Computed values

Calculations on CaAuZn2Ga (Imm2, orthorhombic) with r²SCAN yield a density of states at the Fermi level of 0.43 per eV per atom.
With r2SCAN+rVV10, we obtain for RbLiUTe3 (Cmcm, orthorhombic) a U-site μ_spin magnitude (incl. SOC) of 2.03 μ_B.